Calculations on BeGa2SiAs4 (I-42m, #121) with r2SCAN meta-GGA yield a net magnetic moment μ of 0.00 μ_B/atom.

With r2SCAN meta-GGA, we obtain for Pd7In3 (C2/m, #12) a net magnetic moment μ of 0.00 μ_B/atom.

Calculations on VW5B3 (Cm) with r2SCAN meta-GGA yield a net magnetic moment μ of 0.00 μ_B/atom.

With r2SCAN meta-GGA, we obtain for W6RuC7 (P-6m2, #187) a net magnetic moment μ of 0.00 μ_B/atom.

Calculations on Mn4Fe3B4 (P-4m2, #115) with r2SCAN meta-GGA yield a net magnetic moment μ of 1.46 μ_B/atom.

With r2SCAN meta-GGA, we obtain for CaCdHf2O6 (P2_1/m, #11) a net magnetic moment μ of 0.00 μ_B/atom.

Calculations on Mg(BF4)2 (P4/nnc) with r2SCAN meta-GGA yield a net magnetic moment μ of 0.00 μ_B/atom.

With r2SCAN meta-GGA, we obtain for Ba2TiSnO6 (Amm2, #38) a net magnetic moment μ of 0.00 μ_B/atom.

Calculations on Pa2SnO2 (I4/mmm, #139) with r2SCAN meta-GGA yield a net magnetic moment μ of 0.40 μ_B/atom.

With r2SCAN meta-GGA, we obtain for HoZrPt (P-62m, #189) (remark: 4f moments left out) a net magnetic moment μ of 0.00 μ_B/atom.

Calculations on Al2Si3C4O (Cmc2_1, #36) with r2SCAN+rVV10 yield a net magnetic moment μ of 0.00 μ_B/atom.

Calculations on Hf5Zr3Ti (P63/mcm) with r2SCAN meta-GGA yield a net magnetic moment μ of 0.00 μ_B/atom.

Calculations on ErCo2B2 (I4/mmm, #139) with r2SCAN meta-GGA (remark: 4f moments left out) yield a net magnetic moment μ of 0.00 μ_B/atom.

Calculations on PbHg3CdZn4Sn3O16 (P1) with r2SCAN meta-GGA yield a net magnetic moment μ of 0.00 μ_B/atom.

With r2SCAN meta-GGA, we obtain for Ti2WB2 (Cmmm) a net magnetic moment μ of 0.00 μ_B/atom.

With r2SCAN meta-GGA, we obtain for Mg3S4 (P-3m1, #164) a net magnetic moment μ of 0.00 μ_B/atom.